Computed values

With rev-vdW-DF2, we obtain for SrAl2Te4 (I422) (on the lattice of BaAl2Te4) a calculated smallest valence-to-conduction band gap at the same k-point of 1.652 eV.
Calculations on NiV2O6 (#2) with PBEsol yield a longest V bond length in the first coordination shell of 1.989 Å.
With PBE, we obtain for Ti3RuFe4C2 (#127) a net spin moment of 0.00 Bohr magnetons per atom.
Calculations on CoNiGeSi (#6) with PBE (remark: doubtful: it includes the strain energy of another functional's geometry) yield a formation energy per atom of -0.32 eV atom⁻¹.
Calculations on InGa3Se3S (#156) (biaxially strained by +1% in the (0001) plane) with PBEsol yield an electron effective mass m* of 0.10 m0.
Calculations on delta′-NbN (#194) (biaxially strained by +0.5% in the (0001) plane) with PET-OMat-S (machine-learned potential) yield a lowest optical phonon frequency at Γ (imaginary shown as negative) of 179.3 1/cm.
With GFN1-xTB (tight binding), we obtain for WMoS4 (#160) (+3% [1-100] uniaxial strain, lateral dimensions fixed) (remark: doubtful: it relaxed to a cell whose proportions differ from the given one's by over 8%) a hole eff. mass (directional harmonic avg.) of 0.641 m0, an energy difference ΔE with respect to the unstrained lattice of 7.985 meV atom⁻¹ and a uniaxial stress σ (positive in tension) of 4.837 GPa.
Calculations on SnHfSiO6 (P2) with LDA (remark: doubtful) yield a hole eff. mass (directional harmonic avg.) of 2.829 m0.